Computed values

compound, symmetry, case, theory, remark, result
α-Al2O3, -, "Pd_Al, charge state +1, free-carrier scattering neglected, defect concentration 1 × 10²⁰ cm⁻³", r²SCAN + T-matrix and Boltzmann transport, this method missed its lab check on dopants that give free carriers; the defect's scattering is probably a little low, mode-averaged phonon-defect scattering rate at ν = 2 THz 0.89 ns⁻¹; mode-averaged phonon-defect scattering rate at ν = 3 THz 5.5 ns⁻¹; mode-averaged phonon-defect scattering rate at ν = 4 THz 24 ns⁻¹; mode-averaged phonon-defect scattering rate at ν = 6 THz 170 ns⁻¹; mode-averaged phonon-defect scattering rate at ν = 8 THz 110 ns⁻¹; mode-averaged phonon-defect scattering rate at ν = 12 THz 110 ns⁻¹
gas-phase oxygen atom transfer reaction MoCl4 + N2O → MoOCl4 + N2, -, -, ωB97X-D3(BJ), spin-contaminated, activation entropy ΔS‡ at 298 K and 1 bar for the singlet pathway from isolated reactants -145.8 J/(mol K); zero-point energy correction to the activation enthalpy from separated reactants (singlet pathway) -4.9 kJ mol⁻¹
amorphous In-Ga-Zn-O (In:Ga:Zn = 1:1:4), -, "Zn atom (bonded to 5 O at 1.94 to 2.46 Å), defect-free, melt-quenched sample 4", r²SCAN, such values missed their lab check; a learned potential made the glass, ⁶⁷Zn quadrupole coupling constant (C_Q) -23.4 MHz; EFG tensor asymmetry 0.69
insertion NbF5(g) + SiF2(g) → Nb(SiF3)F4(g), -, -, PBE0-D3(BJ)//ωB97X-D3(BJ), the same calculation in ωB97M-V missed its lab check on transition metals' reaction enthalpies, ΔH_rxn at 298 K -120.8 kJ mol⁻¹
a-HfO2 (6.7 OH/nm²), -, "reaction O-H* + HfCp2Me2 → O-Hf(C5H5)2Me* + CH4 (HfCp2Me2 = bis(cyclopentadienyl)dimethylhafnium) at a full inhibitor layer of bis(dimethylamino)dimethylsilane (bound by SiMe2(NMe2)2 + H* → SiC4H12N* + C2H7N; 1.7 per nm²), less one molecule per cell,, surface cell area 1.19 nm², p = 10 Pa", transition-state theory on r²SCAN+rVV10, not checked against measurements; one patch of a glass that a learned potential made; with estimated vibrations, "base-10 logarithm of the per-site net rate in s⁻¹ at 150 °C, assuming no competing reactions -2.2; base-10 logarithm of the per-site net rate in s⁻¹ at 250 °C, assuming no competing reactions -2.3; base-10 logarithm of the per-site net rate in s⁻¹ at 350 °C, assuming no competing reactions -2.4"
gas-phase dissociative electron attachment e⁻ + ScCp2 → ScCp + Cp⁻, -, -, r²SCAN-D4//ωB97X-D3(BJ), not checked against measurements, thermodynamic energy threshold E_thr at 0 K 2.65 eV
PtAl2, Fm-3m, O migration by the interstitial mechanism, RPBE on rescaled r²SCAN geometries, "not checked against measurements; a lower, broken-up form of the interstitial isn't counted", migration energy for three-dimensional diffusion excluding zero-point energy 0.20 eV; 3D diffusion barrier with r2SCAN zero-point correction 0.18 eV
a-InGaZnO4 obtained at a quenching rate of 270 K ps⁻¹, -, "O atom (bonded to 1 In and 2 Ga at 1.86 to 2.12 Å), defect-free, melt-quenched sample 6", r²SCAN with semicore states, such values missed their lab check; a learned potential made the glass, C_Q(¹⁷O) 5.54 MHz
wurtzite AlN, P63mc, "interstitial N next to interstitial N, charge +2, atom: Al with 5 N at 1.79 to 2.32 Å and 2 Al at 2.60 to 2.61 Å, 1.8 Å from the defect", PBEsol ΔSCF on r²SCAN geometries, "such values missed their lab check, which had only other elements", Al 2p core-level shift relative to the perfect crystal 1.26 eV
RhCl3* + BH2* → RhCl2* + BH2Cl* on Rh(111), -, -, harmonic transition-state theory on RPBE//rev-vdW-DF2, -, "log10 of the forward rate constant in s⁻¹ at 200 °C, per site at unit coverages 6.0; log10 of the forward rate constant in s⁻¹ at 300 °C, per site at unit coverages 7.1; log10 of the forward rate constant in s⁻¹ at 400 °C, per site at unit coverages 7.8; log10 of the reverse reaction rate per site in s⁻¹ at unit coverages and 300 °C 7.6"
ZnO, -, "C_O, charge 0, spin 1, about C1 symmetry, nucleus: O with 4 Zn at 1.98 to 2.01 Å, 3.15 Å from the atom with the most spin", r²SCAN on HSE06 geometries, in a test radical the isotropic part was over 25% off the all-electron value, a_iso(¹⁷O) -13.4 MHz; electron–nuclear dipolar coupling constant T for ¹⁷O (A∥ = A_iso + 2T) -4.35 MHz
the reaction AlH2I* → AlHI* + H* on Mo(110), -, -, harmonic transition-state theory on RPBE//rev-vdW-DF2, an adsorbate has partly split, log10 of the reverse reaction rate per site in s⁻¹ at unit coverages and 300 °C 13.1